Simulation summary

Calculations on orthorhombic SrZr3CS5 (space group Pbam, #55) with r2SCAN meta-GGA yield a volume of 20.6 Å³ per atom.
With r2SCAN+rVV10, we obtain for Sc3BSe6 (space group C2/m) a volume of 22.7 Å³ per atom.